Crystal	Space group	Case	Functional	Remark	Result
FeIr2Zn	P4/mmm	Ni substituting for Ir, 1 in 16	DFT (PBEsol)	-	lattice constant a 2.707 Å; unit-cell parameter c 7.096 Å; ⟨d$_{NN}$⟩ (dopant site, 12-fold coordination) 2.618 Å; per-atom volume change ΔV/V$_{0}$ -0.778 %
Ag$_{9}$In$_{5}$	P3m1	In-site Al (site 2 of 5), Al doping level: 20%	r2SCAN meta-GGA	-	lattice constant a 3.037 Å; unit-cell parameter c 34.18 Å; ⟨d$_{NN}$⟩ (dopant site, 9-fold coordination) 2.943 Å; per-atom volume change ΔV/V$_{0}$ -3.759 %
SrLa$_{2}$S$_{2}$F$_{4}$	I4/mmm	S-site Bi, substitution level 1/8	HSE06 hybrid DFT	-	lattice constant a 4.090 Å; unit-cell parameter c 20.04 Å; ⟨d$_{NN}$⟩ (dopant site, 9-fold coordination) 3.222 Å; per-atom volume change ΔV/V$_{0}$ 3.024 %
Cu$_{2}$SiS$_{3}$	Cmc2$_{1}$	Si-site Co, Co doping level: 25%	r2SCAN meta-GGA	-	lattice constant a 10.88 Å; length of lattice vector b 6.344 Å; unit-cell parameter c 6.075 Å; ⟨d$_{NN}$⟩ (dopant site, 4-fold coordination) 2.219 Å; per-atom volume change ΔV/V$_{0}$ 0.098 %
ZnV2O6	C2	Pd substituting for Zn, 1 in 4	DFT (PBEsol)	doubtful: this method may have relaxed the cell to another structure than the given one	lattice constant a 9.795 Å; length of lattice vector b 3.580 Å; unit-cell parameter c 6.792 Å; ⟨d$_{NN}$⟩ (dopant site, 4-fold coordination) 1.967 Å; per-atom volume change ΔV/V$_{0}$ -1.827 %
La$_{3}$ScO$_{6}$	Amm2	O-site Cl (next to 2 Sc), substitution level 1/18	HSE06 hybrid DFT	-	lattice constant a 4.023 Å; length of lattice vector b 9.447 Å; unit-cell parameter c 8.502 Å; ⟨d$_{NN}$⟩ (dopant site, 2-fold coordination) 2.391 Å; per-atom volume change ΔV/V$_{0}$ 3.516 %
LaGa$_{2}$Al$_{2}$	I4/mmm	La-site Sr, substitution level 1/9	r2SCAN meta-GGA	-	lattice constant a 4.291 Å; unit-cell parameter c 11.05 Å; ⟨d$_{NN}$⟩ (dopant site, 16-fold coordination) 3.407 Å; per-atom volume change ΔV/V$_{0}$ 0.340 %
La3FeAl3Si2	P31m	As substituting for Si, 1 in 6	r2SCAN meta-GGA	-	lattice constant a 7.188 Å; unit-cell parameter c 4.380 Å; ⟨d$_{NN}$⟩ (dopant site, 9-fold coordination) 3.070 Å; per-atom volume change ΔV/V$_{0}$ 0.528 %
inverse perovskite Sr$_{3}$GeO	Pnma	Ge-site Si, substitution level 1/8	r2SCAN meta-GGA	-	lattice constant a 7.154 Å; length of lattice vector b 10.11 Å; unit-cell parameter c 7.130 Å; ⟨d$_{NN}$⟩ (dopant site, 8-fold coordination) 3.374 Å; per-atom volume change ΔV/V$_{0}$ -0.064 %
CaPtAl	P$\bar{6}$2m	-	r2SCAN meta-GGA	-	lattice constant a 6.892 Å; unit-cell parameter c 4.305 Å; mass per unit volume 7.373 g/cc; avg. NN distance r$_{NN}$ 2.763 Å; smallest interatomic separation 2.693 Å
Ta2Co	I4/mcm	Ti substituting for Ta, 1 in 16	r2SCAN meta-GGA	-	lattice constant a 6.066 Å; unit-cell parameter c 4.970 Å; ⟨d$_{NN}$⟩ (dopant site, 15-fold coordination) 2.959 Å; per-atom volume change ΔV/V$_{0}$ -0.356 %
Co3Ag2Cu3	P3m1	-	r2SCAN meta-GGA	-	lattice constant a 2.627 Å; unit-cell parameter c 17.23 Å
SiN$_{2}$	Pa$\bar{3}$	Si-site Nb, substitution level 1/16	r2SCAN meta-GGA	-	lattice constant a 4.485 Å; ⟨d$_{NN}$⟩ (dopant site, 6-fold coordination) 2.080 Å; per-atom volume change ΔV/V$_{0}$ 3.065 %
RuNbO$_{4}$	P$\bar{4}$2$_{1}$m	O-site N (next to 1 Nb and 2 Ru), substitution level 1/16	r2SCAN meta-GGA	-	lattice constant a 4.785 Å; unit-cell parameter c 5.820 Å; ⟨d$_{NN}$⟩ (dopant site, 3-fold coordination) 1.923 Å; per-atom volume change ΔV/V$_{0}$ 0.322 %
La$_{7}$BiSb$_{2}$N$_{2}$	I4/mmm	-	r2SCAN meta-GGA	-	lattice constant a 5.043 Å; unit-cell parameter c 26.85 Å
Mn$_{6}$Cu$_{5}$AuGa$_{6}$	P$\bar{6}$2m	middle pair	DFT (PBEsol)	-	lattice constant a 7.176 Å; unit-cell parameter c 10.59 Å; minimum Au–Au separation 4.143 Å
chalcopyrite silver indium ditelluride	-	Te-site I, substitution level 1/16	r2SCAN meta-GGA	-	lattice constant a 6.574 Å; unit-cell parameter c 12.87 Å; ⟨d$_{NN}$⟩ (dopant site, 4-fold coordination) 3.063 Å; per-atom volume change ΔV/V$_{0}$ 1.732 %
MgHfZn2	Fm-3m	Ga substituting for Zn, 1 in 16	r2SCAN meta-GGA	-	lattice constant a 6.502 Å; ⟨d$_{NN}$⟩ (dopant site, 8-fold coordination) 2.828 Å; per-atom volume change ΔV/V$_{0}$ 0.298 %
4H-BaRuO3	P63/mmc	Bi substituting for Ru, 1 in 8	r2SCAN meta-GGA	-	lattice constant a 5.766 Å; unit-cell parameter c 9.820 Å; ⟨d$_{NN}$⟩ (dopant site, 6-fold coordination) 2.294 Å; per-atom volume change ΔV/V$_{0}$ 4.930 %
Sc$_{6}$CN$_{2}$	C2/m	-	r2SCAN meta-GGA	-	lattice constant a 14.28 Å; length of lattice vector b 3.257 Å; unit-cell parameter c 6.569 Å; mass per unit volume 3.470 g/cc; avg. NN distance r$_{NN}$ 2.233 Å; conventional unit cell angle β 104.1 deg
NbRh	Pmma	Rh-site Pt (site 2 of 2), substitution level 1/12	r2SCAN meta-GGA	-	lattice constant a 13.70 Å; length of lattice vector b 2.835 Å; unit-cell parameter c 4.845 Å; per-atom volume change ΔV/V$_{0}$ 0.247 %
SiC2N4	Pn-3m	Ga substituting for Si, 1 in 8	r2SCAN meta-GGA	-	lattice constant a 6.688 Å; ⟨d$_{NN}$⟩ (dopant site, 4-fold coordination) 1.853 Å; per-atom volume change ΔV/V$_{0}$ 2.109 %
PdPtGe	P31m	-	r2SCAN meta-GGA	-	lattice constant a 6.587 Å; unit-cell parameter c 3.682 Å
CuAl$_{7}$	P4/mmm	-	r2SCAN meta-GGA	-	lattice constant a 3.960 Å; unit-cell parameter c 7.794 Å